Simulation summary

| crystal | space group | system | functional | remark | result | experiment |
|---|---|---|---|---|---|---|
| In<sub>3</sub>Cu<sub>2</sub> | P-3m1 | - | DFT (LDA) | without LO-TO splitting | highest zone-center phonon 191 cm-1 | - |
| Zn<sub>3</sub>Cd<sub>4</sub>S<sub>6</sub>Se | R3m | (0001) plane strained biaxially by -0.5% | hybrid DFT (HSE06) | - | volume 23.4 Å³/atom | - |
| ordered In<sub>0.5</sub>Al<sub>0.5</sub>P | P-4m2 | - | MS0 | - | volume 23.1 Å³/atom | - |
| Se | C2 | - | DFT-PBEsol | - | shear modulus (Hill average) 19.78 GPa; Young's modulus (Hill average) 48.39 GPa; highest zone-centre vibration of the computed cell 218.7 cm⁻¹; Poisson's ratio (Hill average) 0.223; longitudinal speed of sound in a polycrystal 3.190 km/s; transverse speed of sound in a polycrystal 1.905 km/s | Se (amorphous): shear modulus 3.76 GPa (ultrasonic sound velocity), Young's modulus 10.21 GPa (derived from measured elastic constants), Poisson's ratio 0.33, longitudinal speed of sound 1.83 km/s, transverse speed of sound 0.96 km/s (290 K) |